DFT results

1. ordered Ba0.5Sr0.5Zn5 [Pmmm, #47]: r²SCAN mean Bader charge (Ba) 1.11 e, mean Bader charge (Sr) 1.32 e, mean Bader charge (Zn) -0.24 e
2. Hf3ScS6 [C2/m, #12]: r²SCAN mean Bader charge (Sc) 1.73 e, mean Bader charge (Hf) 2.04 e, mean Bader charge (S) -1.31 e
3. NiSmGe3 [Cmmm, #65]: r²SCAN mean Bader charge (Sm) 1.52 e, mean Bader charge (Ni) -0.49 e, mean Bader charge (Ge) -0.34 e
4. Mn2LuO5 [Pbam, #55]: r2SCAN+U mean Bader charge (Lu) 2.26 e, mean Bader charge (Mn) 1.91 e, mean Bader charge (O) -1.22 e
5. GaAu11Ca [C2/m, #12]: r²SCAN mean Bader charge (Ca) 1.54 e, mean Bader charge (Au) -0.21 e, mean Bader charge (Ga) 0.78 e
6. ordered Mg0.5Zn0.5TiO3 [R3, #146]: r²SCAN mean Bader charge (Mg) 1.77 e, mean Bader charge (Zn) 1.39 e, mean Bader charge (Ti) 2.32 e, mean Bader charge (O) -1.30 e
7. Al6Fe6Hf [Immm, #71]: r²SCAN mean Bader charge (Hf) 1.44 e, mean Bader charge (Fe) -1.32 e, mean Bader charge (Al) 1.08 e
8. Bi4Ag3Y3 [I-43d, #220]: r2SCAN+rVV10 mean Bader charge (Y) 1.71 e, mean Bader charge (Ag) -0.75 e, mean Bader charge (Bi) -0.71 e
9. C19H38O7 [P1, #1]: r2SCAN+rVV10 mean Bader charge (C) 0.11 e, mean Bader charge (H) 0.17 e, mean Bader charge (O) -1.22 e
10. C10H12CoN6O6 [C2/c, #15]: r2SCAN+rVV10 mean Bader charge (Co) 1.45 e, mean Bader charge (C) 0.90 e, mean Bader charge (O) -1.26 e, mean Bader charge (N) -1.31 e, mean Bader charge (H) 0.41 e
11. La6Zn3Al [P21/m]: r²SCAN mean Bader charge (La) 0.88 e, mean Bader charge (Zn) -1.25 e, mean Bader charge (Al) -1.51 e
12. ScTiNiSi2 [C2/m]: r²SCAN mean Bader charge (Sc) 1.55 e, mean Bader charge (Ti) 1.28 e, mean Bader charge (Ni) -0.96 e, mean Bader charge (Si) -0.93 e